{"compound": "VTe2H", "space_group": "R3m, No. 160", "system": "2D sheet, 3 layers thick", "method": "LDA", "hole mass (harmonic mean over directions) [m_e]": 0.304}
{"compound": "Co3Ag", "space_group": "P-6m2, No. 187", "system": "(11-20) face, slab thickness = 6.4 Å", "method": "r2SCAN", "surface energy [J/m2]": 1.57}
{"compound": "Ag2HgSnS3Te", "space_group": "Cm, No. 8", "system": "(0 1 0) face, slab thickness = 12.3 Å", "method": "r2SCAN+D3(BJ)-ATM+SOC", "remark": "doubtful: it includes the strain energy of another functional's geometry", "surface energy [J/m2]": 0.40}
{"compound": "Li2ZnGeSe4", "space_group": "Pc, No. 7", "system": "Cd-for-Li substitution (Cd_{Li}) (site 1 of 2), on 1 of 8 sublattice sites", "method": "r2SCAN", "theoretical widest gap near the Fermi level [eV]": 1.978, "theoretical gap between filled and empty levels [eV]": 0.000, "experiment": "undoped Li2ZnGeSe4 (monoclinic, Pc): band gap 1.86 eV"}
{"compound": "Hf2Rh2In", "space_group": "P4/mbm, No. 127", "system": "(1 0 0) face, slab thickness = 11.3 Å", "method": "HSE06", "remark": "doubtful: it includes the strain energy of another functional's geometry", "surface energy [J/m2]": 1.80}
{"compound": "9R-barium ruthenate", "space_group": "R-3m, No. 166", "system": "Sn-for-Ru substitution (Sn_{Ru}) (site 2 of 2), on 1 of 6 sublattice sites", "method": "OFR2", "remark": "doubtful: it includes the strain energy of another functional's geometry", "substitution energy [eV]": -0.73}
{"compound": "Al7P5As2", "space_group": "R3m, No. 160", "system": "neutral missing Al atom (v_{Al}) (site 5 of 7), 56 atoms per supercell", "method": "HSE06", "remark": "doubtful: the moment doesn't fit the electron count, so bands are partly filled on this k-mesh", "theoretical widest gap near the Fermi level [eV]": 1.000, "theoretical gap between filled and empty levels [eV]": 0.000, "net spin moment of the cell [μB]": 1.5, "largest spin moment on one atom [μB]": 0.406}
{"compound": "ScHf3N4", "space_group": "Pm-3m, No. 221", "system": "neutral missing N atom (v_{N}) (next to 4 Hf and 2 Sc), 32 atoms per supercell", "method": "LDA", "density of states within about 0.4 eV of the Fermi level [states/eV per atom]": 0.311}
{"compound": "Zr8Al4CN3", "space_group": "P-3m1, No. 164", "system": "F-for-N substitution (F_{N}) (site 2 of 2), on 1 of 9 sublattice sites", "method": "r2SCAN+D3(BJ)-ATM", "substitution energy [eV]": 1.06}
{"compound": "Cu2CdO4", "space_group": "I41/a", "system": "Al substituting for Cd, 1 in 4", "method": "HSE06", "theoretical widest gap near the Fermi level [eV]": 1.555, "theoretical gap between filled and empty levels [eV]": 0.000}
{"compound": "K2LaReN4", "space_group": "I-4, No. 82", "method": "r2SCAN", "formation energy [eV/atom]": -0.76}
{"compound": "TiZnBi", "system": "(001)-oriented slab, thickness ≈ 14 Å, indexed as {001} in the underlying tetragonal cell, Sb substituted for the outermost Bi", "method": "HSE06", "work function [eV]": 4.35}